First-principles data

(001) Sc5S3 surface (Pnma); DFT-r2SCAN (remark: perhaps lowered by a distortion); surface energy: 1.0 J/m2
(11-20) AlTiZr surface (P63/mmc); DFT-r2SCAN; surface energy: 1.8 J/m2
Y2Ir2Cu (Immm), (101) surface; DFT-r2SCAN; surface energy: 1.5 J/m2
Hf2Se3 (Cc), (010) surface; DFT-r2SCAN; surface energy: 0.7 J/m2
(001) AlTi4Ge7 surface (I-4m2); DFT-r2SCAN; surface energy: 1.2 J/m2
NdNi2Sb2 (I4/mmm), (103) surface, no spin; DFT-r2SCAN; surface energy: 0.5 J/m2
(023) CdBa2As2 surface (Cmc21); DFT-r2SCAN (remark: may be polar); surface energy: 0.6 J/m2
(111) CuSc2Si3 surface (Fmmm); DFT-r2SCAN; surface energy: 1.2 J/m2